When a freestanding 0.73-nm-thick (111)-oriented thin film of W (wolfram) (#229) (8 ML thick) is calculated with RPBE on rescaled r²SCAN geometries (remark: functionals differ widely on its moments), the density of states at the Fermi level is 1.25 states/(eV atom).

We ran LDA on PBEsol geometries on the amorphous phase of Ir20Al80 (structure obtained by quenching the liquid) (remark: a learned potential made the glass) and found that its N(EF) is 0.30 states/(eV atom).

We ran LDA on PBEsol geometries on the amorphous phase of Cu65P35 (structure obtained by quenching the liquid) (remark: a learned potential made the glass) and found that its N(EF) is 0.32 states/(eV atom).

We ran LDA on PBEsol geometries on site-exchange disorder in Al3Ti (titanium trialuminide) (#139) (tetragonal D022, degree of long-range order 0.00 on a scale from 0 for random to 1 for ordered) (remark: a cell changed shape, which a film might not allow) and found that its density of states at the Fermi level is 0.65 states/(eV atom) and its ΔE per atom with respect to the ideal crystal is 0.218 eV per atom.

When a freestanding 1.8-nm-thick (111)-oriented thin film of Co (cobalt metal) (#225) (9 ML thick) is calculated with r²SCAN on rescaled PBEsol geometries (remark: a lower magnetic state may have been missed), the density of states at the Fermi level is 0.655 states/(eV atom).

When a freestanding 0.4-nm-thick (111)-oriented thin film of ZrN (zirconium(III) nitride) (#225) (3 atomic planes thick, zirconium outermost on each side) is calculated with r2SCAN (remark: magnetic here, unlike the bulk, perhaps spuriously), the density of states at the Fermi level is 0.594 states/(eV atom).

We ran r²SCAN on PBEsol geometries on a random distribution of Al on the Ir sublattice of IrAl (#221) (c = 2.8/100 per lattice site, or 6% relative to Ir sites only) and found that its density of states at the Fermi level is 0.24 states/(eV atom).

We ran PBEsol on rescaled r²SCAN geometries on a freestanding 2.95-nm-thick (110)-oriented thin film of RuAl (ruthenium monoaluminide) (#221) (slab of 14 atomic layers, ordered F adlayer (7.9 atoms/nm²) on the top surface) (remark: functionals differ widely on its moments) and found that its N(EF) per atom of the conductor is 0.808 states/(eV atom).

We ran LDA on PBEsol geometries on site-exchange disorder in Al2Lu (#227) (long-range order parameter S = 0.01, with 1 fully ordered and 0 fully disordered) (remark: the lattice partly rebuilt itself on relaxing; a cell changed shape, which a film might not allow) and found that its density of states at the Fermi level is 0.58 states/(eV atom) and its ΔE per atom with respect to the ideal crystal is 0.268 eV per atom.

We ran PBEsol on rescaled r²SCAN geometries on a freestanding [100]-oriented nanowire, 1.07 nm in diameter, of Au (gold) (#225) (21 atoms in one repeat length) and found that its density of states at the Fermi level is 0.379 states/(eV atom).

When a freestanding 1.17-nm-thick (110)-oriented thin film of Ta (elemental tantalum) (#229) (slab of 5 atomic layers, ordered Cl adlayer (6.5 atoms/nm²) on the top surface) is calculated with PBEsol on rescaled r²SCAN geometries, the N(EF) per atom of the conductor is 1.23 states/(eV atom).

We ran r²SCAN on PBEsol geometries on randomly placed O atoms on N sites in Mo2N (I41/amd) (12.0 per 100 lattice sites, or 36% of the N sites) (remark: the perfect host distorts too; even the perfect host changes shape in PBEsol, so it may not keep this structure; a cell changed shape, which a film might not allow) and found that its density of states at the Fermi level is 0.63 states/(eV atom).

When a free-standing 0.65 nm thick (11-20) film of Pd2Si (P-62m) (10 atomic layers, unlike faces with the top one Pd-terminated and cut 0.44 Å above the next Pd layer) is calculated with RPBE on rescaled r²SCAN geometries, the density of states at the Fermi level is 0.349 states/(eV atom).

When a free-standing 0.63 nm thick (100) film of Mo (Im-3m) (4 atomic layers, with 10.1 Cl atoms/nm² adsorbed in an ordered layer on the top face) is calculated with r2SCAN, the N(EF) per atom of the conductor is 0.535 states/(eV atom).

When randomly located nitrogen interstitial defects (N_i) in WSi2 (tungsten silicide) (#139) (concentration of 5.8 per 100 host sites) is calculated with LDA on PBEsol geometries, the density of states at the Fermi level is 0.15 states/(eV atom).

When a random distribution of H on the N sublattice of HfN (hafnium(III) nitride) (#225) (c = 5.8/100 per lattice site, or 12% relative to N sites only) is calculated with r²SCAN on PBEsol geometries, the density of states at the Fermi level is 0.28 states/(eV atom).